Simulation summary

r²SCAN run on ordered CaMg₀.₅Zn₁.₅ (P6₃/mmc) finished: cell length a = 5.725 Å, c-axis length = 9.104 Å
GGA-PBEsol run on Y₃IrO₇ (C222₁) (remark: not the ground state) finished: cell length a = 7.370 Å, cell parameter along the b axis = 10.39 Å, c-axis length = 7.329 Å, density ρ = 6.754 g/cm3, average nearest-neighbour interatomic distance = 2.081 Å, average distance between Ir and its 6 nearest neighbours = 1.969 Å